CeSi (Pnma, #62) by vdW-DF3-opt2 → spin moment of Ce 0.64 μB